formula  system  theory  remark  result
a-SiO2 with surface Si–CH3 groups (4.1 nm⁻²)  one impact of a neutral 35 eV Ar atom, incident along the normal, aimed at a point 0.1 Å from the middle of the widest gap between the top atoms, on a line that passes 1.83 Å from O 1.7 Å below the top and 1.53 Å from O 2.5 Å below the top, slab at 0 K, depth below the host's uppermost atom (above it counts as negative)  r2SCAN molecular dynamics  the total energy wasn't well conserved; one trajectory, not a mean; a learned potential made the glass  slab kinetic energy at 1 fs 0.00 eV; slab kinetic energy at 6 fs 0.00 eV; slab kinetic energy at 11 fs 0.01 eV; slab kinetic energy at 16 fs 0.03 eV; slab kinetic energy at 21.1 fs 0.20 eV; slab kinetic energy at 26.3 fs 0.97 eV
monoclinic HfO2  pair made of a substitutional C impurity at the O site and a substitutional Zr impurity at the Hf site (C_O–Zr_Hf), charge -1, spin 1/2, on the O site with 4 Hf at a mean 2.20 Å, about C1 symmetry, nucleus: Hf with 6 O at 2.04 to 2.27 Å and 1 C at 2.27 Å, 2.27 Å from the atom with the most spin  DD-PBE0 on HSE06 geometries  this charge is never the stable one; the isotropic part lacks core polarization  isotropic hyperfine coupling constant of ¹⁷⁷Hf 122 MHz; axial part (A∥ − A_iso)/2 of the ¹⁷⁷Hf hyperfine tensor 16.8 MHz